DFT results

compound & symmetry & case & theory & remark & result & measured \\
\hline
La2In & P63/mmc, #194 & - & LAK & - & density of states within about 0.2 eV of the Fermi level 1.221 states/eV per atom & - \\
Cu4In3GaO8 & P2/m & +3% uniaxial strain along [100] & DFT (PBEsol) & - & energy relative to the unstrained cell 4.790 meV/atom; uniaxial stress, positive in tension 4.111 GPa & - \\
InGaSb2 & P3m1, #156 & at 3 GPa & PET-OMAD-S (machine-learned potential) & - & lowest optical phonon at the zone centre (negative if imaginary) 28.72 cm⁻¹ & - \\
Ti2N2O & I4/mmm, #139 & - & DFT (PBE) & without LO-TO splitting & top optical phonon 744 cm⁻¹ & - \\
ZnGeAs2 & R3m, #160 & +3.6% shear strain between [1-100] and [0001] & DFT (PBEsol) & - & energy relative to the unstrained cell 2.571 meV/atom; shear stress 1.001 GPa & - \\
WSe2 & - & sheet & SCAN & - & electron affinity 3.65 eV & - \\
PbSnF4 & C2221, #20 & +2% biaxial strain in the (010) plane & DFT (PBEsol) & - & calculated smallest direct gap 3.236 eV & unstrained PbSnF4 (fluorite, Fm-3m): band gap 3.5 eV (quenched to room temperature) \\
chalcopyrite ZnGeP2 & I-42d, #122 & - & DFT (PBE) & - & mean electron mass 0.36 electron masses & - \\
wurtzite ZnS & - & - & DFT (r2SCAN) & - & calculated band gap 2.79 eV & band gap 3.91 eV (2H, 2 K, gap at Gamma) \\
Li2MnTa3O8 & R3m, #160 & - & DFT (PBE) & - & net moment 0.30 μB per atom & - \\
rock-salt ZrN & - & +3% uniaxial strain along [001] & DFT (PBE) & - & density of states at the Fermi level 0.352 states/eV per atom; mean Fermi velocity 9.645 10⁵ m/s; energy relative to the unstrained cell 14.61 meV/atom; uniaxial stress, positive in tension 12.37 GPa & - \\
Hf2Mo5N7 & C2/m, #12 & - & DFT (PBE) & - & density 10.19 g/cm³; mean distance to the nearest neighbour 2.141 Å; lattice constant a 10.53 Å; lattice constant b 2.994 Å; lattice constant c 9.890 Å; β of the conventional cell 102.5 ° & - \\